formula; symmetry; case; theory; remark; result
zincblende ZnS; #216; Ag diffusing interstitially, path: the lowest for long-range travel, charge +1; r²SCAN; "an unconfirmed saddle; not checked against measurements"; Em 0.27 eV
Al3Nb; #139; Ag diffusing by the vacancy mechanism, substitutional on the Al site, paired with V_Al; r²SCAN; "not checked against measurements; activation energies built on it missed their lab check"; "migration barrier within the (001) plane 1.51 eV; upper-bound activation energy for migration in three dimensions 1.72 eV; energy of the highest solute–vacancy exchange transition state above the lowest-energy solute–vacancy pair 1.51 eV"
HfN; #225; Be diffusing by the vacancy mechanism, substitutional on the N site, paired with V_N; RPBE on r2SCAN geometries; "not checked against measurements; activation energies built on it missed their lab check"; "migration barrier in all three dimensions 3.83 eV; energy of the highest solute–vacancy exchange transition state above the lowest-energy solute–vacancy pair 3.83 eV"
TaC; #225; Na diffusing interstitially; r²SCAN; not checked against measurements; "migration barrier in all three dimensions 0.93 eV; formation energy of the highest transition state for Na migration, referenced to bulk Na 11.88 eV"
CoSi2; #225; Cd diffusing interstitially; optB86b-vdW on r2SCAN geometries; not checked against measurements; "migration barrier in all three dimensions 2.53 eV; formation energy of the highest transition state for Cd migration, referenced to bulk Cd 5.80 eV"
WSi2; I4/mmm; Be migration by the interstitial mechanism; PBEsol on r2SCAN geometries; not checked against measurements; "migration barrier Em (∥ [001]) 2.79 eV; upper-bound activation energy for migration in three dimensions 3.16 eV"
TiN; Fm-3m; Ir migration by the vacancy mechanism, on N's site, paired with a vacancy of N; r²SCAN; "not checked against measurements; activation energies built on it missed their lab check"; "migration barrier in all three dimensions 3.27 eV; energy of the highest solute–vacancy exchange transition state above the lowest-energy solute–vacancy pair 1.19 eV"
HfC; #225; Si diffusing interstitially; HSE06 on r2SCAN geometries; "not checked against measurements; a hybrid on so coarse a k-mesh is unreliable in a metal"; migration barrier in all three dimensions 2.87 eV
VN; #187; Rh diffusing interstitially; r²SCAN; not checked against measurements; "migration barrier in all three dimensions 0.98 eV; formation energy of the highest transition state for Rh migration, referenced to bulk Rh 13.38 eV"
Ta4N5; #87; Bi diffusing interstitially; optB86b-vdW on r2SCAN geometries; "not checked against measurements; a lower path may be missing"; "migration barrier Em (∥ [001]) 4.68 eV; upper-bound activation energy for migration in three dimensions 5.00 eV; formation energy of the highest transition state for Bi migration, referenced to bulk Bi 12.22 eV; diffusion barrier between interstitial sites, excluding paths that rest on a host atom's site 4.77 eV"
Ti2N; #136; Zr diffusing by the vacancy mechanism, substitutional on the Ti site, paired with V_Ti; r²SCAN; "not checked against measurements; activation energies built on it missed their lab check"; "migration barrier Em (∥ [001]) 2.44 eV; upper-bound activation energy for migration in three dimensions 2.48 eV; energy of the highest solute–vacancy exchange transition state above the lowest-energy solute–vacancy pair 2.08 eV"
TaB2; #191; Si diffusing by the vacancy mechanism, substitutional on the Ta site, paired with V_Ta; r²SCAN; "not checked against measurements; the ideal crystal is unstable in this method; an upper bound; activation energies built on it missed their lab check"; "migration barrier within the (001) plane 4.48 eV; upper-bound activation energy for migration in three dimensions 6.93 eV; energy of the highest solute–vacancy exchange transition state above the lowest-energy solute–vacancy pair 0.82 eV"
Ti3SiC2; #194; Mn diffusing interstitially; optB86b-vdW on r2SCAN geometries; not checked against measurements; "migration barrier within the (001) plane 0.87 eV; upper-bound activation energy for migration in three dimensions 5.46 eV; formation energy of the highest transition state for Mn migration, referenced to bulk Mn 2.23 eV"
Ni3Si; #221; Ta diffusing by the vacancy mechanism, substitutional on the Ni site, paired with V_Ni; PBEsol on r2SCAN geometries; "not checked against measurements; an upper bound; activation energies built on it missed their lab check"; "migration barrier in all three dimensions 1.06 eV; energy of the highest solute–vacancy exchange transition state above the lowest-energy solute–vacancy pair 0.43 eV"
Nb4N3; #139; Ge diffusing by the vacancy mechanism, substitutional on the Nb site, paired with V_Nb; optB86b-vdW on r2SCAN geometries; "not checked against measurements; activation energies built on it missed their lab check"; "migration barrier within the (001) plane 3.37 eV; upper-bound activation energy for migration in three dimensions 3.92 eV; energy of the highest solute–vacancy exchange transition state above the lowest-energy solute–vacancy pair 2.22 eV"
interstitial N atom diffusing along the (101) twin boundary of MnP-prototype NiSi; -; -; r²SCAN; "not checked against measurements; some host atoms leave their sites in the lowest form"; ΔEm ([-101]) 1.83 eV
c-BN; -; Ag diffusing interstitially, path: the lowest for long-range travel, charge +1; GGA-PBEsol; not checked against measurements; "Em 1.74 eV; migration volume ΔVm = ∂Em/∂P 2.9 Å^3; dE_m/dε for in-plane biaxial strain, (001) plane (ε > 0 in tension, min. over orientations) -141 meV/%; dE_m/dε for in-plane biaxial strain, (001) plane (ε > 0 in tension, max. over orientations) -76 meV/%; smallest signed change in migration barrier per unit tensile strain over all orientations, uniaxial stress along [110] -315 meV/%; maximum strain derivative of the migration barrier over orientations, uniaxial stress along [110] (tensile strain positive) 238 meV/%"
NbSi2; #180; Rh diffusing by the vacancy mechanism, substitutional on the Si site, paired with V_Si; PBEsol on r2SCAN geometries; "not checked against measurements; activation energies built on it missed their lab check"; "migration barrier Em (∥ [001]) 1.09 eV; upper-bound activation energy for migration in three dimensions 1.35 eV; energy of the highest solute–vacancy exchange transition state above the lowest-energy solute–vacancy pair 1.09 eV"
Ta2C; #164; Sc diffusing by the vacancy mechanism, substitutional on the Ta site, paired with V_Ta; PBEsol on r2SCAN geometries; "not checked against measurements; activation energies built on it missed their lab check"; "migration barrier within the (001) plane 3.65 eV; upper-bound activation energy for migration in three dimensions 6.16 eV; energy of the highest solute–vacancy exchange transition state above the lowest-energy solute–vacancy pair 3.34 eV"
NbC; #225; Bi diffusing by the vacancy mechanism, substitutional on the C site, paired with V_C; PBEsol on r2SCAN geometries; "not checked against measurements; the ideal crystal is unstable in this method; activation energies built on it missed their lab check"; "migration barrier in all three dimensions 3.53 eV; energy of the highest solute–vacancy exchange transition state above the lowest-energy solute–vacancy pair 2.98 eV"
AlIr; #221; Na diffusing by the vacancy mechanism, substitutional on the Ir site, paired with V_Ir; r²SCAN; "not checked against measurements; the ideal crystal is unstable in this method; an upper bound; activation energies built on it missed their lab check"; "migration barrier in all three dimensions 5.09 eV; energy of the highest solute–vacancy exchange transition state above the lowest-energy solute–vacancy pair 1.92 eV"
α-quartz GeO2; #152; Ar diffusing interstitially, path: the lowest for long-range travel along one line, charge 0; GGA-PBEsol; not checked against measurements; "Em 0.19 eV; migration volume ΔVm = ∂Em/∂P 1.8 Å^3; slope of migration energy vs. tensile biaxial strain in the (001) plane -11 meV/%; smallest signed change in migration barrier per unit tensile strain over all orientations, uniaxial stress along [100] -72 meV/%; maximum strain derivative of the migration barrier over orientations, uniaxial stress along [100] (tensile strain positive) 31 meV/%"
Al2Cu; #140; Bi diffusing by the vacancy mechanism, substitutional on the Al site, paired with V_Al; optB86b-vdW on r2SCAN geometries; "not checked against measurements; an upper bound; activation energies built on it missed their lab check"; "migration barrier Em (∥ [001]) 1.06 eV; upper bound on the migration barrier within the (110) plane 1.09 eV; upper-bound activation energy for migration in three dimensions 1.22 eV; energy of the highest solute–vacancy exchange transition state above the lowest-energy solute–vacancy pair 0.79 eV"
Ru2Al3; I4/mmm; Sc migration by the vacancy mechanism, on Al's site, paired with a vacancy of Al; r²SCAN; "not checked against measurements; an upper bound; activation energies built on it missed their lab check"; "migration barrier within the (001) plane 1.34 eV; upper-bound activation energy for migration in three dimensions 3.76 eV; energy of the highest solute–vacancy exchange transition state above the lowest-energy solute–vacancy pair 0.69 eV"
Ni2Al3; P-3m1; Zn migration by the vacancy mechanism, on Al's site, paired with a vacancy of Al; RPBE on r2SCAN geometries; "not checked against measurements; an upper bound; activation energies built on it missed their lab check"; "migration barrier within the (001) plane 0.67 eV; upper-bound activation energy for migration in three dimensions 1.00 eV; energy of the highest solute–vacancy exchange transition state above the lowest-energy solute–vacancy pair 0.51 eV"
α-Al2O3; R-3c; S migration by the vacancy mechanism, path: the lowest for long-range travel within one plane, on O's site, paired with a vacancy of O, charge 0; HSE; not checked against measurements; Em 4.92 eV
diffusion of the pair of substitutional As and a vacancy on Si sites along the (101) twin boundary in C54 TiSi2; -; with a the shortest axis and c the longest; r²SCAN; not checked against measurements; "ΔEm ([010]) 1.98 eV; ΔEm ([-101]) 1.91 eV; migration barrier along the easiest direction, referenced to bulk 1.21 eV; migration barrier in the easiest direction minus the bulk's, plus the segregation energy -0.06 eV"
Ta2N; #162; Rh diffusing by the vacancy mechanism, substitutional on the Ta site, paired with V_Ta; optB86b-vdW on r2SCAN geometries; "not checked against measurements; activation energies built on it missed their lab check"; "migration barrier within the (001) plane 3.18 eV; upper-bound activation energy for migration in three dimensions 3.72 eV; energy of the highest solute–vacancy exchange transition state above the lowest-energy solute–vacancy pair 1.66 eV"
Mo; Im-3m; K migration by the vacancy mechanism, on Mo's site, paired with a vacancy of Mo; RPBE on r2SCAN geometries; not checked against measurements; "migration barrier in all three dimensions 1.90 eV; energy of the highest solute–vacancy exchange transition state above the lowest-energy solute–vacancy pair 1.90 eV; Eb(solute–vacancy), with Eb > 0 for attraction 1.18 eV"
Ti5Si3; #193; Sb diffusing by the vacancy mechanism, from substitutional Sb on the Ti sublattice plus an Ti vacancy, the most stable pair having Sb on an Si site; RPBE on r2SCAN geometries; "not checked against measurements; an upper bound; activation energies built on it missed their lab check"; "migration barrier Em (∥ [001]) 2.16 eV; upper-bound activation energy for migration in three dimensions 2.95 eV; energy of the highest solute–vacancy exchange transition state above the lowest-energy solute–vacancy pair 0.56 eV"
Mo2C; #60; Nb diffusing interstitially, setting with a shortest and b longest; optB86b-vdW on r2SCAN geometries; not checked against measurements; "migration barrier Em (∥ [20-1]) 1.41 eV; migration barrier in all three dimensions 1.51 eV; formation energy of the highest transition state for Nb migration, referenced to bulk Nb 6.32 eV; true interstitial energy above the ground-state configuration on a host lattice site 0.60 eV; diffusion barrier between interstitial sites, excluding paths that rest on a host atom's site 0.91 eV"
ZrSi2; #63; W diffusing interstitially, with b the longest axis and c the shortest; r²SCAN; not checked against measurements; "migration barrier within the (010) plane 3.38 eV; upper-bound activation energy for migration in three dimensions 5.93 eV; formation energy of the highest transition state for W migration, referenced to bulk W 5.27 eV"